compound  symmetry  theory  result
NiIrCl$_{5}$  C2/m  r²SCAN+U+rVV10  mass density 4.79 g cm⁻³; energy above the convex hull of competing phases 1 meV/atom
YCuAlP  P4/nmm  r²SCAN+rVV10  mass density 4.86 g cm⁻³; energy above the convex hull of competing phases 50 meV/atom; cohesive energy E$_{c}$ 4.95 eV per atom; N(E$_{F}$) 0.18 per eV per atom
Mg3IrO5  Pmn21  r²SCAN  mass density 6.48 g cm⁻³; energy above the convex hull of competing phases 48 meV/atom; cohesive energy E$_{c}$ 5.19 eV per atom; N(E$_{F}$) 0.14 per eV per atom
Ti$_{3}$V$_{2}$Os$_{3}$  R$\bar{3}$m  OFR2  mass density 11.93 g cm⁻³; N(E$_{F}$) 0.55 per eV per atom